First-principles data

LiIrB in Fddd | r²SCAN | ε2^inter(3 eV): 16 | ε2^inter(5 eV): 7.3